Crystal & Space group & System & Functional & Remark & Result & experiment \\
\hline
HgInAlO4 & No. 160 & (11-20) slab, 5.0 Å film & PBEsol+D3(BJ) & - & VBM depth below vacuum 6.61 eV & - \\
RuO2 & P42/mnm & (001) surface, 7.7 Å film & GGA-PBE & - & work function φ 4.37 eV & RuO2 (P42/mnm): work function = 5 eV \\
α-cristobalite silica & - & (001) slab, 8.6 Å film & HSEsol & - & VBM depth below vacuum 9.18 eV & SiO2 (amorphous): ionisation energy = 9.4 eV \\
HfWCN & No. 156 & niobium replacing hafnium (NbHf), 1 in 9 & PW91 & - & density of states within about 0.4 eV of the Fermi energy 0.358 states/eV per atom & - \\
Ge3AsP2 & - & 2D form & GGA-PBE & - & E_mix (reference: GeP and GeAs sheets of the same type) 3.942 meV per atom & - \\
BiSbSeTe2 & C2/m & sheet, 2 layers & HSE06@PBE & - & computed electronic band gap 0.84 eV & - \\
ZrMoTe8 & No. 89 & (100) slab, 12.9 Å film & vdW-DF-C09 & - & density of states within about 0.2 eV of the Fermi energy 0.654 states/eV per atom & - \\
ordered GeAs0.5P0.5 & No. 8 & 2D form, 2 layers & PBE0@PBE & - & computed electronic band gap 1.90 eV & - \\
vacancy-ordered double perovskite rubidium hexabromostannate & No. 225 & (111) slab, 6.1 Å film & rSCAN & doubtful: it includes the strain energy of another functional's geometry & specific surface energy 0.07 J/m2 & - \\
MoPO5 & No. 85 & silicon replacing phosphorus (SiP), 1 in 4 & GGA-PBEsol & - & total spin moment per cell 2.999 μB; highest spin moment of any atom 0.606 μB & - \\
AlN & - & sheet & HSE06 hybrid DFT & - & E_vac − E_CBM 2.07 eV & - \\
titanium monosilicide (TiSi) & No. 65 & vanadium replacing titanium, under +1.2% of biaxial strain in the (100) plane, 1 in 16 & GGA-PBEsol & - & energy of substitution 0.56 eV & - \\